Calculated properties

formula	symmetry	case	method	remark	result	observed
orthorhombic Y2InSn3	Amm2	-	optB86b-vdW	-	volume per atom 25.7 A^3/atom	-
tetragonal Ga2SiTe	P-4m2	-	r2SCAN	-	bulk elastic modulus 58 GPa	-
Cr2F5	C2/c	-	r²SCAN+U	-	magnetization allowing for noncollinear spins 0.00 T; energy gain of the most stable spin configuration, collinear or otherwise, over ferromagnetic alignment 9 meV per magnetic atom	-
ErZnAsO	P4/nmm	(103) surface	r²SCAN+rVV10	may be polar	E_surf 1.16 J/m^2	-
tetragonal MgCdSn2As4	I-4	-	r²SCAN+rVV10	-	bulk elastic modulus 56 GPa	-
BaMnBiF	P4/nmm	gap: HSE06, wavelength: 193, thickness: 500	an independent-particle absorption spectrum (r²SCAN, shifted to HSE06's gap)	-	calculated blueshift of the optical absorption onset from the electronic band gap 0.03 eV; optical constant n at 193 nm 1.10; optical birefringence at 193 nm 0.235	-
ZnNiSi2O6	C2/c	-	r²SCAN+U	-	frequency of the lowest Γ-point optical mode 112 cm⁻¹	-
tetragonal AgInSnSe4	I-4	-	r²SCAN+rVV10	-	bulk elastic modulus 33 GPa	-
cubic Ru3Si7(321) slab	Im-3m	-	r2SCAN	-	E_surf 1.51 J/m^2	-
monoclinic YMo2SbO9	C2/c	-	r²SCAN+rVV10	-	shear modulus 29 GPa; Young's modulus of elasticity 73 GPa	-
tetragonal dimanganese boride(103) slab	I4/mcm	-	r2SCAN	-	workfunction 4.51 eV	-
monoclinic Cu2CdGeSe2S2	C2	-	r²SCAN+rVV10	-	static dielectric constant 12.3	-
trigonal SrFeIrO6(2-1-12) slab	P312	-	r2SCAN	-	E_surf 0.78 J/m^2	-
orthorhombic Tm4Pd3Ge	Pmm2	-	r²SCAN with the coupling to phonons	-	r2SCAN Sommerfeld coefficient 17.80 mJ/(mol K²)	-
Hg2ReO5	P-1	-	r²SCAN+rVV10	-	shear modulus 11 GPa; Young's modulus of elasticity 29 GPa	-
ZnInAsTe	R3m	-	HSEsol	-	static dielectric constant 12.1	-
NdAg3Te3	R-3	(11-26) surface	r2SCAN	-	E_surf 0.34 J/m^2	-
monoclinic NaY2RuO6	P21/c	-	r2SCAN	-	crystal density 5.45 g/cm^3; formation energy ΔE_cp relative to the most competing phases 12 meV/atom; atomization energy per atom 5.92 eV per atom	-
La4P3Br	R-3m	-	r2SCAN	-	crystal density 5.34 g/cm^3; formation energy ΔE_cp relative to the most competing phases 34 meV/atom; atomization energy per atom 5.23 eV per atom; DOS at the Fermi level 0.46 per eV per atom	-
LaNi4P3	P4/mmm	-	PBEsol	-	bulk elastic modulus 120 GPa	-
tetragonal Pr2NiO4	I4/mmm	-	r²SCAN+U	4f levels left out	calculated minimum direct energy gap 2.21 eV	-
Sr3GaN3	P63/m	-	r²SCAN+rVV10	-	dn_avg/dP -0.25 10⁻³ per GPa; maximum stress-optic constant C 14.53 per TPa; maximum acousto-optic figure of merit M_2 for longitudinal waves 5.15 10⁻¹⁵ s³/kg; highest value of the Brillouin figure n⁷p²/(ρv) 368 10⁻⁹ m² s/kg	-
Tm2Ru	I4/mcm	-	r2SCAN	-	volume per atom 22.8 A^3/atom	-
tetragonal KAgSn3	I4mm	-	r2SCAN	-	volume per atom 28.8 A^3/atom	-
wurtzite zinc telluride	P63mc	-	HSE06 with spin-orbit coupling	-	relative weight of the Rashba component in the HSE06 conduction-band-edge spin texture 100 %; single-axis share of the spin texture at the conduction band minimum in HSE06 50 %; HSE06-calculated overall uniaxial share of spin polarisation at the conduction band edge 50 %; valley splitting energy at the top of the valence band with the HSE06 hybrid functional 0.000 meV; difference between the minimum direct gap and the fundamental gap (HSE06+SOC) 0.00 eV	-
CrB-type niobium monoboride	-	-	anisotropic Eliashberg theory in r²SCAN	-	anisotropic Migdal–Eliashberg critical temperature T_c calculated with r²SCAN 0.0 K	superconducting temperature = 8.25 K (Bf)
SmThN2	R-3m	-	PBEsol	-	bulk elastic modulus 172 GPa	-
monoclinic Cu2Ga2TeSe3	C2	temperature: 900, bands: hse06, carriers: holes, doping: 19	strained cells' stresses (r²SCAN)	-	input longitudinal modulus for the AMSET calculation 106 GPa	-
AuGaSe2	Cc	(111) surface	r²SCAN+rVV10	-	E_surf 0.55 J/m^2	-
tetragonal Cd4BeS5	I-4	-	r2SCAN	-	shear modulus 23 GPa; Young's modulus of elasticity 62 GPa	-
orthorhombic Hf2ZrN4	Cmcm	-	HSE06	-	calculated band gap 0.71 eV	-
Gd3Sb5O12	I-43m	-	HSE06	-	calculated band gap 4.24 eV	-